Task: estimate the LDA result for NiMoP2 (space group P63/mmc).
Answer: electronic density of states near the Fermi level (within about 0.2 eV) 0.278 states/eV per atom